{"compound": "uncovered (0001) face of ruthenium", "system": "surface Ru atom (bonded to 9 Ru, and to I of the adsorbate; level with the adsorbate-free surface's top heavy atom; one of 11 alike) beside reacted SiI4 (split into Si (on Ru) and 4 × I (on Ru)), surface concentration Γ = 0.99 nm⁻²", "method": "PBEsol ΔSCF on r2SCAN+rVV10 geometries", "remark": "its lab check passed, but had no case like this; other products may be lower", "Ru 3d5/2 BE (vs. EF, one-point calibration to experiment) [eV]": 279.75, "EB(Ru 3d5/2) − EB(substrate Ru 3d5/2) [eV]": -0.25}